DFT results

ordered Ge0.75Si0.25C (P-6m2, no. 187), uniaxial strain ∥ [11-20]: +2% by GW (G0W0 from r2SCAN) -> calculated band gap E_g 2.1 eV
Al5 As4 Ga1 Sb2 (P3m1, no. 156) by DFT-HSE06 -> calculated band gap E_g 0.6 eV
Pb4 Se3 Sn1 Te2 (R-3m, no. 166) by PBE0 -> calculated band gap E_g 1.3 eV
Nb1 Pt1 Ta1 Te6 (Cm, no. 8), ε_biax = +3% in the (001) plane by HSE12s -> calculated band gap E_g 0.0 eV
Cd6 S5 Se1 (C222, no. 21) by DFT-HSE06 -> calculated band gap E_g 2.0 eV
B1 Ga1 In2 P4 (P1, no. 1) by DFT-HSE06 -> calculated band gap E_g 1.3 eV
Cr1 Cs1 S2 (Immm, no. 71), alternating spin-up and spin-down (100) planes by DFT-PBEsol -> calculated band gap E_g 0.0 eV
In1 Sn2 (I4/mmm, no. 139) by DFT-HSE06 (remark: doubtful: it relaxed to a cell whose proportions differ from the given one's by over 8%) -> calculated band gap E_g 0.0 eV
Bi1 Br2 Ca8 P1 Te4 (C222, no. 21) by DFT-HSE06 -> calculated band gap E_g 1.4 eV
Co1 Pd7 Pt1 (Imm2, no. 44), non-spin-polarized by DFT-PBEsol -> calculated band gap E_g 0.0 eV
ordered PbZnS0.5Se1.5 (R3m, no. 160) by MS-PBEl -> calculated band gap E_g 0.6 eV
Ba1 O8 P2 Si1 (C2/m, no. 12) by DFT (LDA) -> calculated band gap E_g 5.4 eV